Measurements on Pd2Si (P-62m) find a band gap of 0 eV (a metal, no gap). r2SCAN predicts that Pd₂Si (No. 225) has a computed E_gap of 0.0 eV. rev-vdW-DF2 predicts that ordered Hf₀.₅Zr₀.₅SeTe (No. 164) ((2+2) SL) has a volume of 28 Å3/atom. PET-OMat-S (machine-learned potential) gives Sc₂RuLi (No. 225) a ΔE_f of -0.3 eV/atom. PBEsol gives HfAuIn (No. 216) a volume of 22 Å3/atom.